Relaxed structures from a DFT study of the aqueous oxidation of the Si-Ge bond of Si(GeH3)3-GeH3 (a cluster model of SiGe) by H2O2 with NH3; 3 further explicit waters, its parts already together, multistep oxidation

They can include metastable forms and fragments. Learned potentials proposed many of the starting structures.

The reactants' complex (4 Ge, 23 H, 1 N, 5 O and 1 Si atoms, singlet), relaxed in B3LYP-D4 in a continuum of water:
34
pbc="F F F"
Ge -1.993 -3.675 -1.259
Si -1.232 -1.682 -0.177
Ge -1.315 -2.032 2.19
Ge 1.004 -1.247 -0.903
Ge -2.674 0.123 -0.789
O 2 3.505 -0.209
O 0.62 3.085 -0.206
N 0.331 2.073 -2.637
O 3.484 1.536 0.918
O 1.923 0.031 2.594
O -0.133 1.707 2.036
H -1.964 -3.515 -2.794
H -1.099 -4.88 -0.889
H -3.44 -4.01 -0.838
H -0.021 -2.713 2.685
H -2.505 -2.949 2.551
H -1.49 -0.709 2.964
H 1.979 -2.261 -0.266
H 1.097 -1.391 -2.438
H 1.463 0.17 -0.528
H -2.313 1.412 -0.021
H -2.562 0.423 -2.3
H -4.146 -0.224 -0.478
H 2.483 2.743 0.217
H 0.499 2.672 -1.148
H 1.142 1.513 -2.911
H -0.485 1.46 -2.703
H 0.216 2.798 -3.349
H 4.155 1.955 1.477
H 2.972 0.946 1.529
H 1.106 0.561 2.407
H 1.731 -0.857 2.255
H -0.962 1.255 1.815
H 0.131 2.176 1.206

The products' complex (4 Ge, 23 H, 1 N, 5 O and 1 Si atoms, singlet), relaxed in B3LYP-D4 in a continuum of water:
34
pbc="F F F"
Ge -0.264 -3.026 -0.953
Si 0.782 -1.531 0.614
Ge 0.407 -2.424 2.815
Ge 3.15 -1.582 0.207
Ge 0.751 0.934 -3.002
O 0.947 1.667 -1.349
O 0.166 -0.037 0.481
N -2.286 0.435 -0.464
O -0.565 3.86 -0.915
O -0.51 1.446 2.563
O -2.316 2.893 0.999
H 0.24 -4.482 -0.814
H -1.801 -3.062 -0.76
H -0.015 -2.598 -2.42
H 0.909 -3.881 2.955
H 1.121 -1.592 3.909
H -1.099 -2.428 3.175
H 3.732 -3.002 0.401
H 3.917 -0.644 1.171
H 3.511 -1.137 -1.23
H 1.696 -0.273 -3.111
H -0.718 0.507 -3.18
H 1.139 2.066 -3.964
H -1.314 0.15 -0.112
H 0.688 1.009 -0.631
H -2.515 1.345 -0.01
H -2.269 0.546 -1.482
H -2.984 -0.271 -0.214
H 0.025 3.074 -1.078
H 0.029 4.57 -0.63
H -0.224 0.848 1.809
H -0.911 0.852 3.215
H -1.72 2.447 1.646
H -1.699 3.32 0.358

An intermediate (4 Ge, 23 H, 1 N, 5 O and 1 Si atoms, singlet), relaxed in B3LYP-D4 in a continuum of water:
34
pbc="F F F"
Ge 2.251 -1.932 0.095
Si 1.293 0.209 0.606
Ge 3.082 0.546 2.432
Ge 2.075 2.173 -0.525
Ge -0.428 0.463 2.273
O 0.31 -0.251 -2.005
O -0.152 -0.04 -0.637
N -1.976 1.961 -1.058
O -4.19 0.244 -0.634
O -2.265 -1.711 -0.34
O -0.893 -2.68 -2.547
H 2.617 -2.68 1.403
H 1.36 -2.896 -0.725
H 3.581 -1.778 -0.685
H 2.93 -0.357 3.704
H 4.561 0.252 1.999
H 3.199 1.979 3.057
H 3.557 2.034 -0.953
H 2.021 3.394 0.427
H 1.276 2.57 -1.792
H -0.111 1.693 3.158
H -0.442 -0.762 3.218
H -1.877 0.644 1.757
H -0.06 -1.146 -2.219
H -1.208 1.256 -0.885
H -1.914 2.718 -0.37
H -2.89 1.462 -0.957
H -1.892 2.354 -2
H -4.742 0.034 -1.402
H -3.591 -0.536 -0.524
H -2.249 -2.166 0.516
H -1.476 -1.107 -0.335
H -0.272 -3.377 -2.285
H -1.485 -2.569 -1.769
